Formula & Case & Method & Remark & lg(r$_{net}$ / s⁻¹) per site, competing pathways excluded, T = 150 °C & lg(r$_{net}$ / s⁻¹) per site, competing pathways excluded, T = 250 °C & lg(r$_{net}$ / s⁻¹) per site, competing pathways excluded, T = 350 °C \\
\hline
amorphous SiO2 with 4.1 OH per nm² & reaction O-[C4H12NSi]* + Ru(EtCp)2 → O-Ru(EtCp)* + [C4H12NSi]EtCp (Ru(EtCp)2 = bis(ethylcyclopentadienyl)ruthenium) at a full inhibitor layer of bis(dimethylamino)dimethylsilane (bound by SiMe2(NMe2)2 + H* → SiC4H12N* + C2H7N; 2.1 per nm²), 1.45 nm² cell, gas at 10 Pa & transition-state theory on optB88-vdW//r2SCAN+rVV10 & not checked against measurements; from a constrained structure, not a true saddle; one patch of a glass that a learned potential made; the final products' energy is unknown; the slab has a lower form; with estimated vibrations & -40.8 & -33.6 & -28.7 \\